We ran HSE06 on r²SCAN geometries on a Ga atom (with a share of the trapped electrons; neighbours O at 1.93, 2.02 and 2.05 Å; nearest metal Zn at 2.47 Å; 1.67 Å from the defect) at an O vacancy holding one H (charge -1; as H on metal; the missing O was bonded to 2 Ga and 1 Zn; nearest metals Zn at 1.5 Å, Ga at 1.7 Å, Ga at 2.1 Å, In at 3.3 Å and In at 3.8 Å) in low-density non-crystalline InGaZnO$_{4}$ (mass density 5.24 g/cm³) (remark: such values missed their lab check; a learned potential made the glass; metals trap two of the electrons, and in HSE06 such forms are almost never as stable as charge +1) and found that its quadrupole coupling C_Q of ⁷¹Ga is -34.9 MHz and its field-gradient asymmetry η is 0.24.